Computed values

Ta2MoRh9 (P4/mmm) | r²SCAN+SOC | electronic density of states near the Fermi level (within about 0.4 eV) 0.596 states/eV per atom